crystal	symmetry	method	ρ_calc [g/cm³]	average nearest-neighbor distance ⟨dNN⟩ [Å]	unit-cell parameter a [Å]	c [Å]	avg. distance from S to its 4 NNs [Å]	avg. distance from Se to its 4 NNs [Å]
RbAuSeSO8	P1	r²SCAN	4.653	1.716	4.261	9.067	1.491	1.660